DFT results

[PBE+D3(BJ)] TiSSe [P6̄m2, hexagonal]: average volume per atom = 20 A^3/atom
[DFT-LDA] SnSi₅ [P3m1, trigonal]: lowest zone-centre optic mode frequency (negative when imaginary) = 70.01 cm-1
[GGA-PBEsol] ZrTiS₂Se₂, 2D slab, uniaxially strained in-plane by +0.5%, normal to a shortest lattice vector: E(ε) − E(0) = 0.189 meV atom⁻¹, uniaxial stress as force per unit width (positive for tension) = 0.358 N/m
[optB88-vdW] HgHfCO [P3m1, trigonal] (remark: doubtful: the gap is so narrow that the bands may be inverted): effective mass of electrons = 0.38 mₑ
[GGA-PBEsol] NaLiNb₂O₆ [R3, rhombohedral], ε_biax = +1.5% in the (112̄0) plane, all other strains zero: calculated Eg^dir = 3.082 eV
[GGA-PBEsol] W₂BSi [P6̄m2, hexagonal]: density of states N(E) averaged over approximately EF ± 0.2 eV = 0.584 states/eV per atom, average electron speed at the Fermi level = 3.848 10⁵ m/s, Hill shear modulus = 88.19 GPa, modulus of elasticity (Hill average) = 238.5 GPa, elastic stiffness constant C11 = 314.7 GPa, elastic stiffness constant C12 = 257.0 GPa
[GGA-PBE] HfPt₂SSe₅, 2D slab, uniaxial strain of -2% parallel to the shortest primitive vector: calculated Eg^dir = 0.947 eV
[rev-vdW-DF2] WHfS3Se [P3m1]: theoretical density = 7.203 g/cm³, average nearest-neighbour interatomic distance = 2.503 Å, a = 3.456 Å, c-axis length = 11.98 Å, mean Hf-site bond distance (CN = 6) = 2.513 Å
[PBE+D3(BJ)] calcium digermanide [Cmmm, orthorhombic] (remark: doubtful: it includes the strain energy of another functional's geometry): E_form = -0.4 eV atom⁻¹
[PET-OMat-S (machine-learned potential)] CdHgZn₃Te₅ [Cm, monoclinic], ε_[001] = +2%, uniaxial: average volume per atom = 32 A^3/atom
[GGA-PBE] W5Co3Pt2 [P4/mmm], +1.5% shear strain between [001] and [100]: density of states N(E) averaged over approximately EF ± 0.2 eV = 0.675 states/eV per atom, E(ε) − E(0) = 1.781 meV atom⁻¹, shear stress τ = 2.672 GPa
[MS2] NaLiClBr [R3m, rhombohedral], ε = -2.25% along [0001], all other strain components zero: effective mass of electrons = 0.41 mₑ